Computed values

According to AM05, Ba2UMgS6 [Fm-3m, no. 225] has a theoretical electronic band gap of 0.59 eV.
At the EAM (force field) level, Fe7Pd [Pmmm, no. 47] shows a G_VRH of 75.38 GPa, a Hill Young's modulus EH of 197.6 GPa, a Voigt-Reuss-Hill Poisson ratio ν_VRH of 0.311, a longitudinal wave speed cL in a polycrystal of 5.657 km/s, a polycrystalline shear wave velocity of 2.965 km/s and a ΘD (elastic) of 430.8 K.
At the r²SCAN+D3(BJ) level, ZnSiN2 [P-6m2, no. 187] shows a volume per atom of 11.4 Å3/atom.
At the hybrid DFT (HSE06) level, LuC2 [C2/m, no. 12] shows a volume per atom of 12.4 Å3/atom.